First-principles data

N2H4 on NH/Mo(321) at a precoverage of 12.6 NH/nm² (in-plane cell area 1.11 nm²) was studied in rev-vdW-DF2, where its minimum adsorbate–surface N–Mo distance equals 2.23 Å, its N–H bond length in the adsorbate equals 1.03 Å and its internal N-N bond length of the adsorbate equals 1.56 Å. surface-bound SiF2N(CH3)2 on silicon-terminated Mo5Si3(110) was studied in rev-vdW-DF2, where its minimum adsorbate–surface N–Mo distance equals 2.41 Å, its minimum adsorbate–surface Si–Mo distance equals 2.45 Å, its C–N bond length in the adsorbate equals 1.49 Å, its N–Si bond length in the adsorbate equals 1.82 Å and its Si–F bond length in the adsorbate equals 1.63 Å.